Calculated properties

KCaAlF6 [Imma] / r2SCAN meta-GGA / mean Bader charge on potassium atoms: 0.92 e / mean Bader charge on calcium atoms: 1.69 e / mean Bader charge on aluminum atoms: 2.64 e / mean Bader charge on fluorine atoms: -0.88 e